Simulation summary

α-Al<sub>2</sub>O<sub>3</sub> [No. 167], point defect Fe<sub>i</sub>, charge +3, spin 1/2, about Ci symmetry, nucleus: Al with 6 O at 1.80 to 1.97 Å and 1 Fe at 2.27 Å, 2.27 Å from the atom with the most spin, mean of 2 alike by DFT-HSE06 (remark: the isotropic part lacks core polarization) => isotropic ²⁷Al hyperfine coupling a -3.07 MHz, axial ²⁷Al hyperfine coupling b (A∥ = a + 2b) 1.41 MHz
wurtzite AlN [P63mc], Mg on Al's site, charge 0, spin 1/2, about C3v symmetry, nucleus: Al with 4 N at 1.87 to 1.91 Å, 1.91 Å from the atom with the most spin, mean of 3 alike by DD-PBE0 on HSE06 geometries (remark: the isotropic part lacks core polarization) => isotropic ²⁷Al hyperfine coupling a -25.6 MHz, axial ²⁷Al hyperfine coupling b (A∥ = a + 2b) 1.05 MHz